Simulation summary

Pt₂Ni₂GeSi₃ (space group Pm, #6), +1.6% (001) biaxial strain
functional: GGA-PBEsol
density of states within about 0.2 eV of the Fermi level: 0.320 states/eV per atom
energy relative to the unstrained cell: 5.888 meV/atom
mean in-plane stress, positive in tension: 4.313 GPa

BaSn₃ (space group Pm3̄m, #221)
functional: GGA-PBEsol
remark: doubtful
density of states within about 0.2 eV of the Fermi level: 0.346 states/eV per atom
mean Fermi velocity: 5.146 10⁵ m/s

ordered TaSi₀.₅Ge₁.₅ (space group Amm2, #38)
functional: GGA-PBEsol
density of states within about 0.2 eV of the Fermi level: 0.286 states/eV per atom

SrAu₂ (space group P6/mmm, #191), -1.5% (0001) biaxial strain
functional: r²SCAN
density of states within about 0.2 eV of the Fermi level: 0.316 states/eV per atom
mean Fermi velocity: 8.262 10⁵ m/s
energy relative to the unstrained cell: 6.039 meV/atom
mean in-plane stress, positive in tension: -2.385 GPa

HgAg₃ (space group Pm3̄m, #221)
functional: r²SCAN
density of states within about 0.2 eV of the Fermi level: 0.238 states/eV per atom
mean Fermi velocity: 14.12 10⁵ m/s

Ti₂TaN₃ (space group Immm, #71)
functional: GGA-PBEsol
density of states within about 0.2 eV of the Fermi level: 0.408 states/eV per atom

L12 Pt3Zn (space group Pm-3m)
functional: LDA
density of states within about 0.2 eV of the Fermi level: 0.849 states/eV per atom
mean Fermi velocity: 4.492 10⁵ m/s

hexagonal tantalum disilicide
functional: SCAN
density of states within about 0.2 eV of the Fermi level: 0.336 states/eV per atom

rammelsbergite (nickel diarsenide)
functional: r²SCAN
density of states within about 0.2 eV of the Fermi level: 0.354 states/eV per atom

CaAgNiP₂ (space group I4̄m2, #119)
functional: BLYP
density of states within about 0.2 eV of the Fermi level: 0.321 states/eV per atom

TaWAs2 (space group Pmm2), -2.4% biaxial strain in the (100) plane
functional: r²SCAN
density of states within about 0.2 eV of the Fermi level: 0.366 states/eV per atom
mean Fermi velocity: 4.396 10⁵ m/s
energy relative to the unstrained cell: 24.49 meV/atom
mean in-plane stress, positive in tension: -9.852 GPa

MnFeCo₂Ni₄ (space group Pmm2, #25)
functional: GGA-PBEsol
density of states within about 0.2 eV of the Fermi level: 1.061 states/eV per atom
spin polarisation near the Fermi level: -5.81 %
largest spin moment on one atom: 2.733 μB

Hf₂TiNbN₄ (space group Pmmm, #47), -1% (100) biaxial strain
functional: RPBE
density of states within about 0.2 eV of the Fermi level: 0.376 states/eV per atom

Hf2CoRu3Si4 (space group C222), on the lattice of Hf2CoNi3Si4
functional: GGA-PBEsol
density of states within about 0.2 eV of the Fermi level: 0.590 states/eV per atom

NiCuAl₄ (space group P4/mmm, #123), in the unit cell of PtCuAl₄
functional: WC
density of states within about 0.2 eV of the Fermi level: 0.362 states/eV per atom

CsMoO₃ (space group Pm3̄m, #221), in the unit cell of CsMoF₃
functional: GGA-PBEsol
density of states within about 0.2 eV of the Fermi level: 0.306 states/eV per atom
largest spin moment on one atom: 0.000 μB